compound; symmetry; case; theory; remark; electron work function [eV]
Pd2Al; -; (001)-cut slab, thickness ~15 Å, Pt replacing the outermost Pd atoms; PBEsol; -; 5.35
monoclinic Hf3SnSe6Te2; Cm, monoclinic; free-standing 2D crystal, N = 2 layers; HSE06+D3(BJ); doubtful; 5.60
orthorhombic V2MoGe6; C222, orthorhombic; (001) facet, 19.7 Å thin film; PBEsol; -; 4.35
hexagonal BaPdIn; P-62m, hexagonal; (10-10) facet, 20.1 Å thin film; HISS; -; 2.02
PdNi2P; -; (010)-cut slab, approximately 8 Å thick, indexed in the ordered unit cell, with Pt on the outermost Pd sites; r²SCAN; -; 5.13
hexagonal UPtSn; P-62m, hexagonal; (10-10) facet, 6.3 Å thin film; PBEsol; -; 3.42
RuB2 (ruthenium diboride); -; (110)-cut slab, thickness ~7 Å, C replacing the outermost B atoms; LDA; -; 5.71
GdHg; -; (110) film, about 13 Å thick, with Mn for the outermost Gd; HSE06; -; 3.78